DFT results

Formula; Symmetry; System; Method; Remark; Mean electron effective mass [electron masses]
NbSe2Br2; C2/m; +2.4% biaxial strain in the (001) plane; PBE+D3(BJ); -; 0.56
InScO3; R3c; at 10 GPa; DFT-PBEsol; -; 0.40
Hf2ZrSiO8; Pmm2; on the lattice of Hf2ZrTiO8; DFT-PBE; -; 0.37
Sn6Ge2SSe5Te2; Pm; -; DFT-r2SCAN; doubtful; 0.37
YF3; Fm-3m; -; DFT (LDA); -; 0.77
MgZn2Te3; Imm2; +2% biaxial strain in the (001) plane; DFT-PBE; -; 0.11
InGa5N6; Cm; -; GLLB-SC; -; 0.17
Cs2PtI6; Fm-3m; -; DFT-PBEsol; -; 0.32